With PBE, we obtain for Zr2MoRu3Si3 (Amm2) (under uniaxial strain of -2% in the [100] direction) a calculated band gap of 0.00 eV. Calculations on Sr2ZrPbO6 (P4/mmm) (at the lattice parameters of Ba2ZrPbO6) with MACE-MPA-0 (machine-learned potential) yield an elastic constant C44 of 54.07 GPa, a Poisson's ratio (Hill average) of 0.256, a longitudinal speed of sound in a polycrystal of 5.624 km/s, a transverse speed of sound in a polycrystal of 3.222 km/s and an elastic Debye temperature of 423.7 K.